Computed values

We ran GGA-PBEsol on tetragonal ordered CsBr0.5Cl0.5 (space group P4/mmm, no. 123) and found that its highest zone-centre vibration of the computed cell is 99.28 cm⁻¹ and its energy of mixing from CsBr and CsCl in the Pm-3m structure is 7.741 meV/atom.
We ran GGA-PBEsol on the (010) monoclinic In4AlGaAs6 surface (space group Cm, no. 8) (t_film = 18.9 Å) and found that its surface energy is 0.6 J/m².
We ran GGA-PBEsol on Cd incorporated on the Ag sublattice in cubic LiAg2Ga (space group Fm-3m, no. 225) (1-in-16 replacement) and found that its lattice constant a is 6.266 Å, its mean distance from the doped site to its 8 nearest neighbours is 2.761 Å and its change in volume per atom is 0.895 %.
In the lab, ZrO2 (phase not stated) shows an electron affinity of 2.07 eV. When the (100) surface of ZrO2 (space group P42/nmc) (10.8 Å film) is calculated with GGA-PBE, the electron affinity is 2.3 eV.
When O incorporated on the C sublattice in Hf2CSn MAX phase (space group P63/mmc, no. 194) (1-in-8 replacement) is calculated with r²SCAN+rVV10, the density of states within about 0.4 eV of the Fermi level is 0.335 states/eV per atom.
In the lab, the (110) surface of InAs (F-43m) shows an electron affinity of 4.9 eV (single crystal, (110) face, photoelectric threshold minus gap). We ran HSE06 on the (110) cubic indium monoarsenide surface (space group F-43m, no. 216) (t_film = 8.6 Å) and found that its electron affinity is 3.8 eV.
We ran PET-OMat-S (machine-learned potential) on the (11-20) rhombohedral LuRuS2 surface (space group R-3m, no. 166) (t_film = 5.8 Å) and found that its surface energy is 0.7 J/m².
We ran LDA on cubic AgIr3 (space group Pm-3m, no. 221) and found that its density of states within about 0.4 eV of the Fermi level is 1.424 states/eV per atom.
When C substituting for P in K4PCl (space group R-3m) (1 in 4) is calculated with GGA-PBEsol (remark: doubtful), the density of states within about 0.4 eV of the Fermi level is 0.324 states/eV per atom.
When the (010) monoclinic ordered GeS0.5Te0.5 surface (space group Cm, no. 8) (t_film = 6.0 Å) is calculated with GGA-PBE, the ionization potential is 5.0 eV.
When the (100) tetragonal Lu2Si3N4O3 surface (space group P-421m, no. 113) (t_film = 11.4 Å) is calculated with GGA-PBEsol, the electron affinity is 3.4 eV.
We ran LDA on the (110) surface of SiSe2 (space group I-42d) (10.6 Å film) and found that its ionization potential is 6.4 eV.